Calculated properties

rhombohedral Rb$_2$Pt$_3$PuO$_{12}$ (R$\bar{3}$m, rhombohedral) was studied in r²SCAN, where its magnetic moment equals 0.22 μ_B/atom.

monoclinic C$_8$H$_8$Br$_2$N$_4$O$_2$Re (C2/c, monoclinic) was studied in r2SCAN+rVV10, where its magnetic moment equals 0.04 μ_B/atom.

VPd15Sn4 (P4/mmm) was studied in r²SCAN, where its magnetic moment equals 0.00 μ_B/atom.

monoclinic Cu$_5$Mn$_2$O$_2$(PO$_4$)$_4$ (C2, monoclinic) was studied in r2SCAN+U, where its magnetic moment equals 0.00 μ_B/atom.

Within r²SCAN, Ni4RuPt3 (C2/m) is found to have a magnetic moment of 0.78 μ_B/atom.

Within r2SCAN+U, orthorhombic V$_3$O$_5$F (Amm2, orthorhombic) is found to have a magnetic moment of 0.44 μ_B/atom.

Within r2SCAN+rVV10, cubic Cs$_2$NaZrBr$_6$ (Fm$\bar{3}$m, cubic) is found to have a magnetic moment of 0.00 μ_B/atom.

Within r2SCAN+U, monoclinic TlUCl$_6$ (C2/m, monoclinic) is found to have a magnetic moment of 0.00 μ_B/atom.

Within r²SCAN, LaNiOs (Imma) is found to have a magnetic moment of 0.03 μ_B/atom.

Within r2SCAN+U, hexagonal Ca$_2$Co$_3$O$_8$ (P6$_3$mc, hexagonal) is found to have a magnetic moment of 0.23 μ_B/atom.

orthorhombic WCrB (Pmma, orthorhombic) was studied in r²SCAN, where its magnetic moment equals 0.14 μ_B/atom.

Within r²SCAN, TaCo6Al5 (Cmmm) is found to have a magnetic moment of 0.00 μ_B/atom.

YMn2C2 (Fddd) was studied in r²SCAN, where its magnetic moment equals 0.00 μ_B/atom.

monoclinic Eu$_3$Gd(PO$_4$)$_4$ (Cm, monoclinic) was studied in r²SCAN, where its magnetic moment equals 1.04 μ_B/atom.

AgPuCl6 (R-3) was studied in r2SCAN+U, where its magnetic moment equals 0.00 μ_B/atom.

AgRuF6 (F-43m) was studied in r²SCAN, where its magnetic moment equals 0.00 μ_B/atom.